Calculated properties

When the (201) surface of IrPS (P213) is calculated with r2SCAN+rVV10, the surface energy is 2.33 J/m2. When lanthanum niobate (P2<sub>1</sub>) is calculated with r²SCAN, the shear modulus is 61 GPa and the Young's modulus is 159 GPa. We ran HSE06 on KAlSb<sub>4</sub> (Pnma) and found that its calculated band gap is 0.71 eV. We ran AMSET without the carriers' screening of phonons (r2SCAN's bands fitted to HSE06's, with spin-orbit coupling) on TlCuHfS3 (Pnma) and found that its share of polar phonons in the pure crystal's scattering of electrons at 900 K is 97 %, its ratio of the best axis's peak power factor with electrons at 900 K by AMSET to the worst axis's at that doping is 18.0, its peak power factor with electrons at 900 K by AMSET along the best axis is 21.1 μW/(cm K²), its conductivity with 10¹⁹ electrons per cm³ at 900 K by AMSET is 5 S/cm and its mobility with 10¹⁹ electrons per cm³ at 900 K by AMSET is 3 cm²/(V s). We ran r²SCAN on TiW<sub>5</sub>Re<sub>4</sub> (R-3m) and found that its volume is 15.4 Å³/atom. We ran GGA-PBEsol on Cr<sub>4</sub>AlB<sub>4</sub> (Immm) and found that its energy of formation is -0.55 eV/atom. We ran r²SCAN on Al<sub>5</sub>C<sub>3</sub>N (P6<sub>3</sub>/mmc) and found that its lattice thermal conductivity along a at 300 K by the Boltzmann equation in r2SCAN is 16.07 W/(m K), its lattice thermal conductivity along b at 300 K by the Boltzmann equation in r2SCAN is 16.07 W/(m K), its lattice thermal conductivity along c at 300 K by the Boltzmann equation in r2SCAN is 15.15 W/(m K), its free path beyond which half of the heat is carried at 300 K by the Boltzmann equation in r2SCAN is 21.0 nm, its mean lattice thermal conductivity with one isotope of each element at 300 K by the Boltzmann equation in r2SCAN is 15.81 W/(m K) and its share of the heat-carrying phonons' scattering that is by four-phonon collisions at 300 K by the Boltzmann equation in r2SCAN is 7.8 %. We ran HSE06 on Pd<sub>3</sub>TiO<sub>8</sub> (Pm) and found that its calculated least direct gap is 2.53 eV.